Calculated properties

## RhSi [Pnma], (101) surface, outer planes as cut: Si/Si/Si/Rh2 at depths of 0.0/1.1/1.6/1.8 Å, axes: 5.6 × 3.1 × 6.4 Å
optB88-vdW//rev-vdW-DF2 results
remark: not checked against measurements
specific surface energy (at mid-range chemical potentials): 2.2 J/m2

## copper [Fm3̄m, no. 225], cleavage fracture on a (111) plane decorated with Mg_Cu substitutional defects, Mg at the cleaved surface after relaxation, Mg areal density 4.52 nm⁻², i.e. 1 per 4 in-plane primitive cells, uncharged cell, interlayer spacing 2.06 Å at the cut
r2SCAN meta-GGA results
Bader charge on Mg: 1.41 e
shortest Mg-Cu interatomic distance: 2.618 Å
Mg height above the topmost host atom: 0.68 Å

## isolated Ir adatom on the bare RuAl(110) surface, non-reacted adsorption configuration
r2SCAN+rVV10 results
remark: this method missed its lab check; the program warned about an electronic state; the slab's magnetism may be an artefact
adsorption energy relative to the isolated gas-phase atom (positive = exothermic): 6.06 eV

## gas-phase dissociative ionization e⁻ + Si(NMe2)2(NEtMe) → Si(NMe2)2 + NEtMe⁺ (rearranged) + 2 e⁻
PBE0-D3(BJ)//ωB97X-D3(BJ) results
remark: not checked against measurements
reaction threshold energy from thermochemistry at 0 K: 7.29 eV

## gas-phase reaction Si(NHtBu)(NMe2)3 → Si(NH2)(NMe2)3 + Me2C=CH2
PBE0-D3(BJ) results
remark: not checked against measurements
enthalpy of activation at 298 K (one step): 285.9 kJ mol⁻¹
entropy of activation at 298 K and 1 bar (one step): 1 J/(mol K)

## CH₃OH* + I* → CH₃O* + HI* on Mo(321)
RPBE//rev-vdW-DF2 results
remark: not checked against measurements
ΔE of reaction with adsorbates at infinite separation: 0.76 eV

## Si(100)-(2×1):H with one H per dimer atom, reaction Si-H* + TiI4 → Si-TiI3* + HI, cell footprint 1.18 nm², gas pressure set to 10 Pa
transition-state theory on rev-vdW-DF2//r2SCAN+rVV10 results
remark: this method missed its lab check on sticking probabilities; with estimated vibrations
log10 of the site-normalised net rate (s⁻¹) at 150 °C, parallel reactions not considered: -15.9
log10 of the site-normalised net rate (s⁻¹) at 250 °C, parallel reactions not considered: -13.1
log10 of the site-normalised net rate (s⁻¹) at 350 °C, parallel reactions not considered: -11.2
log10 of the site-normalised net rate (s⁻¹) at 450 °C, parallel reactions not considered: -9.8

## clean TiN(100) surface, reaction Ru(EtCp)(dmpd) → Ru(EtCp)* + dmpd* (Ru(EtCp)(dmpd) = (2,4-dimethylpentadienyl)(ethylcyclopentadienyl)ruthenium) at a full inhibitor layer of ethanol (bound by EtOH → C2H5O* + ½ H2; 6.7 per nm²), cell footprint 1.78 nm², gas pressure set to 10 Pa
transition-state theory on optB88-vdW//r2SCAN+rVV10 results
remark: not checked against measurements; a surface atom is drawn up, over an unknown barrier; from a constrained structure, not a true saddle; with estimated vibrations
log10(k/s⁻¹) from the adsorbed state at 250 °C: -56.2

## amorphous Si₃N₄ with 4.3 NH₂ and 4.3 NH per 100 Å² of surface, reaction [C6H5S]* + HfCp(NMe2)3 → NMe2* + [C6H5S]Hf(C5H5)(NMe2)2 (HfCp(NMe2)3 = (cyclopentadienyl)tris(dimethylamido)hafnium) at a full inhibitor layer of benzenethiol (bound by PhSH + NH2* → C6H5S* + NH3; 3.4 per nm²), less one molecule per cell,, slab cell with a surface area of 1.16 nm²
HSE06-D3(BJ)//r2SCAN+rVV10 results
remark: not checked against measurements; from a constrained structure, not a true saddle; its edge-sharing tetrahedra may be unusually reactive; one patch of a glass that a learned potential made; the slab has a lower form
E_TS relative to the separated reactants: 3.18 eV
activation barrier from the adsorbed state: 4.09 eV

## gas-phase ion-pair formation e⁻ + HfCl3(OiPr) → HfCl2(OiPr)⁺ + Cl⁻ + e⁻
PBE0-D3(BJ)//ωB97X-D3(BJ) results
remark: not checked against measurements
reaction threshold energy from thermochemistry at 0 K: 8.68 eV

## rhombohedral lanthanum aluminate [R3̄c, no. 167], vacancy–N defect pair (VLa–NO), charge +2, C1 symmetry, local vibrational mode: the highest of 3 found about its light atoms
r2SCAN meta-GGA results
remark: its lab check passed, but had no case like this; the structure may be metastable in r2SCAN; further local modes may be missing
harmonic ¹⁴N → ¹⁵N isotope shift for the defect N atom: -22.0 cm^-1

## gaseous SiCl3(Me-amd)⁻, doublet, anion of: trichloro(N,N'-dimethylacetamidinato)silane
ωB97X-D3(BJ) results
Si Hirshfeld charge: 0.34 e
algebraically smallest Hirshfeld charge of an individual chlorine atom: -0.29 e
max. Hirshfeld charge on one Cl atom: -0.23 e
Hirshfeld charge on the N,N'-dimethylacetamidinato ligand: -0.58 e
Si Hirshfeld spin population: 0.06
lowest Hirshfeld atomic spin density among the Cl atoms: 0.01